According to HSE, threefold vacancy beside Sn and Sr in HfO2, 3 nm on 3 nm of SiO2 has an EB of 2.71 eV.